Calculated properties

Crystal & Space group & Case & Functional & Remark & Result \\
\hline
AuCu3-type UPb3 & Pm-3m & neutral Pb-on-U antisite, 32-atom cell & TM & not the ground state & electronic density of states near the Fermi level (within about 0.4 eV) 1.833 states/eV per atom; spin polarisation near the Fermi level 64.28 %; M_tot per cell 19.01 μB; highest spin moment of any atom 2.522 μB \\
MgY2Sn9 & P4/mmm & neutral Y vacancy, 24-atom cell & r²SCAN & - & electronic density of states near the Fermi level (within about 0.4 eV) 0.475 states/eV per atom \\
Ag4 In5 & C2/m, #12 & Ga_In defect (10-fold site), 1 of 15 replaced & HISS & - & electronic density of states near the Fermi level (within about 0.4 eV) 0.249 states/eV per atom \\
Ni1 Ru7 & P6̄m2, #187 & - & PBEsol & - & electronic density of states near the Fermi level (within about 0.4 eV) 1.039 states/eV per atom; ΔH_mix from the P63/mmc end members Ru and Ni 61.85 meV atom⁻¹ \\
C5 Si4 W1 & R3m, #160 & V_Si (q = 0) defect (site 2 of 4), 40 atoms/cell & GFN1-xTB (tight binding) & - & electronic density of states near the Fermi level (within about 0.4 eV) 0.301 states/eV per atom \\
In1 Ir2 Sc4 & R3̄m, #166 & - & r²SCAN & - & electronic density of states near the Fermi level (within about 0.4 eV) 0.522 states/eV per atom \\
Al1 Ir1 Ni1 Y2 & Imm2, #44 & - & HISS & - & electronic density of states near the Fermi level (within about 0.4 eV) 0.509 states/eV per atom \\
Ca1 Ga2 Ru1 & R3̄m, #166 & V_Ru (q = 0) defect, 32 atoms/cell & r2SCAN+rVV10 & - & electronic density of states near the Fermi level (within about 0.4 eV) 0.455 states/eV per atom \\
NiPd2Si4 & C2/m & - & HSE06 & - & electronic density of states near the Fermi level (within about 0.4 eV) 0.238 states/eV per atom \\
Hf2 Rh3 Y1 & P4/mmm, #123 & - & r²SCAN & - & electronic density of states near the Fermi level (within about 0.4 eV) 0.660 states/eV per atom \\
Co4 Pt5 & I4/mmm, #139 & Fe_Pt defect (next to 8 Co and 4 Pt), 1 of 15 replaced & r²SCAN & - & electronic density of states near the Fermi level (within about 0.4 eV) 0.826 states/eV per atom; spin polarisation near the Fermi level -61.62 %; M_tot per cell 32.04 μB; highest spin moment of any atom 3.308 μB \\
Al2 Co1 & P4/mmm, #123 & Nᵢ (q = 0) defect, 24 atoms/cell & PBEsol & - & electronic density of states near the Fermi level (within about 0.4 eV) 0.384 states/eV per atom \\